DFT results

DFT (PBEsol) gives GaEu in C2/m a density of states within about 0.2 eV of the Fermi energy of 1.280 states/eV per atom, a spin polarization P close to the Fermi level of 59.60 %, a VRH shear modulus G of 20.87 GPa, an E_VRH of 53.88 GPa, a highest spin moment of any atom of 6.819 Bohr magnetons and a νH of 0.290.
HSE06 hybrid DFT predicts that an AuZr2Ge2(100) slab in P4/mbm (10.2 Å thick layer) has a density of states within about 0.2 eV of the Fermi energy of 0.511 states/eV per atom.